{"formula": "the reaction TaCl5* → TaCl4* + Cl* on Si-terminated TaSi2(10-12) precovered with 7.9 Cl per nm²", "case": "1.53 nm² cell", "xc": "harmonic transition-state theory on RPBE//rev-vdW-DF2", "remark": "the layer has a lower arrangement that the search missed; the saddle has no imaginary mode on a rigid slab; the surface itself rearranges; counts from the reactant's rearranged layer; the top may be too high, as its layer is in a higher form than the reactant's; may include a further rebuilding of the surface; may be too fast, as any rise to the separated fragments isn't counted", "log10 of the reaction probability per collision from the gas (300 °C, if the layer doesn't block it)": -37.1}
{"formula": "dissociation of adsorbed SiHCl₃ into adsorbed SiCl₃ and H on F-covered, Si-terminated tetragonal MoSi₂(112) (16.9 F nm⁻²)", "case": "1.24 nm² cell", "xc": "harmonic transition-state theory on r²SCAN+rVV10//rev-vdW-DF2", "remark": "the same calculation in rev-vdW-DF2 missed its lab check on clean surfaces' barriers; the layer has a lower arrangement that the search missed; the surface itself rearranges; the layer rearranges into a higher form than its reference, and a lower one may exist; may include a further rebuilding of the surface; further bonds break past the saddle", "log10 of the reaction probability per collision from the gas (300 °C, if the layer doesn't block it)": -32.8}
{"formula": "reaction Cu(dmap)2* → Cu(dmap)* + dmap* on Al-terminated θ-CuAl2(001) precovered with 21.9 Cu per nm²", "case": "1.83 nm² cell, dmap: 1-dimethylamino-2-propoxide", "xc": "harmonic transition-state theory on rev-vdW-DF2", "remark": "this method missed its lab check on clean surfaces' barriers; the layer has a lower arrangement that the search missed; the saddle has no imaginary mode on a rigid slab; the layer rearranges into a lower form than its reference; the layer is metastable; may be too fast, as any rise to the separated fragments isn't counted", "log10 of the reaction probability per collision from the gas (300 °C)": 0.0}
{"formula": "the reaction BH3* → BH2* + H* on Ru(0001) precovered with 1.3 hfac per nm²", "case": "1.59 nm² cell, hfac: hexafluoroacetylacetonate", "xc": "harmonic transition-state theory on optB88-vdW//rev-vdW-DF2", "remark": "the same calculation in rev-vdW-DF2 missed its lab check on clean surfaces' barriers; any barrier to entering the layer is left out", "log10 of the reaction probability per collision from the gas (300 °C, if the layer doesn't block it)": 0.0}